First-principles data

monoclinic La2 Li1 O6 Sb1 (space group P2_1/c) | DFT-HSE06 | E_form: -2.70 eV atom⁻¹
two-layer pseudowollastonite (CaSiO3) (space group C2/c) | DFT-r2SCAN | density ρ: 2.92 g/cm³ | E_hull (compound itself excluded from the hull): 17 meV per atom | E_coh: 6.31 eV atom⁻¹; vs measured: density 2.91 g/cm³ (pseudowollastonite)
orthorhombic Fe3Pt4Al intermetallic (space group Pmmm), (112) slab | DFT-r2SCAN | surface energy σ: 1.64 J/m2
MgMoO3 (space group Pnma) | r2SCAN+U | maximum altermagnetic spin splitting: 0.08 eV | mean altermagnetic band splitting: 0.011 eV | E(lowest non-altermagnetic order) − E(lowest altermagnetic order): 4.7 meV per magnetic atom
rhombohedral lanthanum magnesium manganese oxide (La2MgMnO6) (space group R-3), (11-20) slab | DFT-r2SCAN | surface energy σ: 1.33 J/m2
orthorhombic hafnium vanadium oxide (HfV2O6) (space group Pbcn) | r2SCAN+U | mean atomic volume: 10.2 Å³ per atom
monoclinic tin sulfide (Sn5S6) (space group C2/m), (110) slab | DFT-r2SCAN | ionization potential (IP): 5.14 eV
BaCu2V2O8 (space group I-42d) | r2SCAN+U | magnetic moment per atom: 0.00 Bohr magnetons per atom
monoclinic barium manganese selenide (BaMnSe3) (space group C2/c) | DFT-HSE06 | calculated smallest valence-to-conduction band separation at the same k-point: 0.22 eV
Ti2NbC3 (space group Pnma) | PBEsol+DMFT at 600 K with a fixed double counting, paramagnetic | band gap of the paramagnetic state from DMFT: 0.0 eV | DMFT mass renormalization: 1.07 | Sommerfeld coefficient γ per formula unit from DMFT: 3.8 mJ/(mol K²) | instantaneous local moment (DFT+DMFT): 1.639 μ_B | long-time local moment from DMFT: 0.07 μ_B
rhombohedral zirconium niobium selenide (Zr3NbSe8) (space group R-3m) | r2SCAN+rVV10 | maximum local magnetic moment: 0.44 μ_B | net magnetization: 0.00 T | magnitude of the spin polarization at the Fermi level: 0.00 % | energy of the lowest non-ferromagnetic order relative to the ferromagnetic state: -6 meV per magnetic atom
orthorhombic titanium zinc nitride (Ti3ZnN) (space group Cmcm) | DFT-r2SCAN | calculated band gap: 0.00 eV